DFT results

Within GGA-PBEsol, CuAu2 (space group I4/mmm) is found to have a mean density of states in a window of roughly ±0.4 eV centred on EF of 0.284 states/eV per atom. Within HSE06, the Na3BrI2(010) surface (space group Immm) (t_film = 9.4 Å) is found to have a computed bandgap of 4.56 eV. the AlB3As4(11-20) surface (space group R3m) (t_film = 5.2 Å) was studied in r2SCAN+SOC, where its mean density of states in a window of roughly ±0.2 eV centred on EF equals 0.327 states/eV per atom. Within r²SCAN, a neutral Ta vacancy (V_Ta) in Ta2NbTi2C5 (space group R-3m) (cell size N_atoms = 40) is found to have a mean density of states in a window of roughly ±0.4 eV centred on EF of 0.255 states/eV per atom. the ZnSr2Ba(110) surface (space group P4mm) (t_film = 5.7 Å) was studied in r2SCAN+SOC, where its mean density of states in a window of roughly ±0.2 eV centred on EF equals 1.093 states/eV per atom. the Cd5S2Se3(11-20) surface (space group R3m) (t_film = 4.2 Å) was studied in PET-MAD-S 1.6+D3(BJ) (machine-learned potential), where its surface formation energy equals 0.44 J/m2. The (100) surface of TiPt5 (space group Cmmm) (5.8 Å film) was studied in TM, where its work function Φ equals 5.11 eV. Within r²SCAN, NbTaCN (space group P6_3mc) is found to have a mean density of states in a window of roughly ±0.4 eV centred on EF of 0.299 states/eV per atom.